* Al3Co2Ti (110) [No. 123], 6.0 Å thick layer: DFT-HSE06 calculated E_gap 0.00 eV
* GdBaO3 (10-10) [No. 167], 3.6 Å thick layer: DFT-r2SCAN (remark: doubtful: the cells may differ in a second way, such as a distortion that only some of them made, so their differences needn't come from the stated change) calculated E_gap 0.58 eV